Calculated properties

According to r2SCAN meta-GGA, substitutional N at the O site in an amorphous Al$_2$O$_3$ stack between TiN(001) electrodes (2.1 Å from the electrode's outer plane at interface 1, at a site bonded to 3 Al + 1 Ti, 8.6×10¹³ per cm²) (remark: one site in one model) has a defect-induced gain in Bader electrons of the electrode of -0.53, a nearest-neighbor distance of the N atom, to Al of 1.81 angstrom and a Bader partial charge of N of -2.27 e.